* rutile-type silica: DFT (LDA) ΔHf -3.16 eV/atom; vs experimental value: formation enthalpy -874.4 kJ/mol (stishovite, 298 K)
* ordered AlP0.5As0.5 in Pmn21: DFT-PBEsol ΔHf -0.50 eV/atom
* K5AuAsP in P63mc: MS2 (remark: doubtful: it includes the strain energy of another functional's geometry) ΔHf -0.41 eV/atom
* PtSeTe in P3m1, 2D sheet, 1 layer: optB88-vdW (remark: doubtful: it includes the strain energy of another functional's geometry) ΔHf -0.17 eV/atom